formula & system & theory & remark & result \\
\hline
CH3CH(CH3)OH* dissociation to CH3CH(CH3)O* + H* on F/Mo(110) with 10.7 F atoms/nm² & 1.12 nm² cell & r2SCAN+rVV10//rev-vdW-DF2 & the same calculation in rev-vdW-DF2 missed its lab check on clean surfaces' barriers; the layer has a lower arrangement that the search missed; the barrier may be too high, as the path starts above the reactants' lowest state; any barrier to entering the layer is left out & transition-state energy relative to the gas-phase reactant -0.68 eV \\
reaction NH3* → NH2* + H* on Ir(211) precovered with 1.6 hfac per nm² & 1.82 nm² cell, hfac: hexafluoroacetylacetonate & rev-vdW-DF2 & this method missed its lab check on clean surfaces' barriers; any barrier to entering the layer is left out & transition-state energy relative to the gas-phase reactant -0.66 eV \\
the reaction SiH4* → SiH3* + H* on Si-terminated TaSi2(10-12) precovered with 19.6 F per nm² & 1.53 nm² cell & r2SCAN+rVV10//rev-vdW-DF2 & the same calculation in rev-vdW-DF2 missed its lab check on clean surfaces' barriers; the layer has a lower arrangement that the search missed; the surface itself rearranges; may include a further rebuilding of the surface; only an estimate, as no saddle converged; a reactant or product has no intact minimum & transition-state energy relative to the gas-phase reactant 2.20 eV \\
reaction Ni(dmap)2* → Ni(dmap)* + dmap* on Ni/Si-terminated NiSi(111) precovered with 3.9 I per nm² & 1.54 nm² cell, dmap: 1-dimethylamino-2-propoxide & optB88-vdW//rev-vdW-DF2 & the same calculation in rev-vdW-DF2 missed its lab check on clean surfaces' barriers; any barrier to entering the layer is left out & transition-state energy relative to the gas-phase reactant -3.71 eV \\
reaction Ru(dmpd)2* → Ru(CH3C(CH2)CC(CH2)CH3)(dmpd)* + H* on Ru(10-11) & dmpd: 2,4-dimethylpentadienyl & RPBE//rev-vdW-DF2 & the barrier may be far too high, as the path may not begin at the reactant's lowest pose & transition-state energy relative to the gas-phase reactant 1.61 eV \\
decomposition of adsorbed SiHCl3 to adsorbed SiCl3 and adsorbed H on silicon-terminated tetragonal MoSi2(112) with 16.9 extra silicon atoms preadsorbed per square nanometer & 1.24 nm² cell & optB88-vdW//rev-vdW-DF2 & the same calculation in rev-vdW-DF2 missed its lab check on clean surfaces' barriers; the layer has a lower arrangement that the search missed; the surface itself rearranges; counts from the reactant's rearranged layer & transition-state energy relative to the gas-phase reactant -0.18 eV; coverage-induced shift of the transition-state energy from its clean-surface value, both relative to the gas phase -0.23 eV \\
reaction Ti(N(CH3)2)3(Cp)* → Ti(N(CH3)2)2(Cp)* + N(CH3)2* on Si/Ti-terminated C54-TiSi2(131) (axes a < b < c) & - & optB88-vdW//rev-vdW-DF2 & the same calculation in rev-vdW-DF2 missed its lab check & transition-state energy relative to the gas-phase reactant -1.19 eV \\
reaction Al(acac)Cl2* → Al(acac)Cl* + Cl* on Al-terminated NiAl(100) & acac: acetylacetonate & optB88-vdW//rev-vdW-DF2 & the same calculation in rev-vdW-DF2 missed its lab check & transition-state energy relative to the gas-phase reactant -3.62 eV \\
decomposition of adsorbed Si3H8 to adsorbed SiH3SiHSiH3 and adsorbed H on silicon-terminated tetragonal WSi2(112) with 9.6 extra silicon atoms preadsorbed per square nanometer & 1.24 nm² cell & RPBE//rev-vdW-DF2 & - & transition-state energy relative to the gas-phase reactant 0.94 eV \\
reaction Al(N(CH3)2)3* → Al(N(CH3)2)2* + N(CH3)2* on Al-terminated RuAl(100) precovered with 1.9 tmm per nm² & 1.61 nm² cell, tmm: trimethylenemethane & RPBE//rev-vdW-DF2 & - & transition-state energy relative to the gas-phase reactant 0.87 eV; coverage-induced shift of the transition-state energy from its clean-surface value, both relative to the gas phase 1.38 eV \\
the reaction BH2OC(CF3)(CHC(CF3)(O))* → hfac* + BH2* on Rh(100) & hfac: hexafluoroacetylacetonate & rev-vdW-DF2 & this method missed its lab check & transition-state energy relative to the gas-phase reactant -1.95 eV \\
the reaction Ni(CH2CHCH2)(Cp)* → Ni(Cp)* + CH2CHCH2* on Si-terminated NiSi2(111) precovered with 5.2 I per nm² & 1.15 nm² cell & r2SCAN+rVV10//rev-vdW-DF2 & the same calculation in rev-vdW-DF2 missed its lab check on clean surfaces' barriers; any barrier to entering the layer is left out & transition-state energy relative to the gas-phase reactant -0.69 eV \\
SiH2I2* → SiH2I* + I* on F-precovered, Si-terminated Mo3Si(110) (14.8 F/nm²) & 1.35 nm² cell & rev-vdW-DF2 & this method missed its lab check on clean surfaces' barriers; the layer has a lower arrangement that the search missed; the surface itself rearranges; counts from the reactant's rearranged layer; the top may be too high, as its layer is in a higher form than the reactant's; may include a further rebuilding of the surface; only an estimate, as no saddle converged & transition-state energy relative to the gas-phase reactant 1.87 eV \\
dissociation of adsorbed CoH(PF3)4 into adsorbed Co(PF3)4 and H on CH3-precovered Co/Si-terminated CoSi(100) (5.1 CH3/nm²) & 1.56 nm² cell & r2SCAN+rVV10//rev-vdW-DF2 & the same calculation in rev-vdW-DF2 missed its lab check on clean surfaces' barriers; the barrier may be too high, as the path starts above the reactants' lowest state; the slab's lower magnetic state isn't used & transition-state energy relative to the gas-phase reactant 0.48 eV \\
reaction Rh(acac)3* → Rh(CH3C(O)CC(CH3)O)(acac)2* + H* on Al/Rh-terminated RhAl(110) & acac: acetylacetonate & RPBE//rev-vdW-DF2 & the barrier may be far too high, as the path may not begin at the reactant's lowest pose & transition-state energy relative to the gas-phase reactant 3.23 eV \\
reaction SiCl4* → SiCl3* + Cl* on Si-terminated IrSi(011) (axes b < a < c) precovered with 2.5 CH2CHCH2 per nm² & 1.57 nm² cell & RPBE//rev-vdW-DF2 & the barrier may be too high, as the path starts above the reactants' lowest state & transition-state energy relative to the gas-phase reactant 2.09 eV; coverage-induced shift of the transition-state energy from its clean-surface value, both relative to the gas phase 0.71 eV \\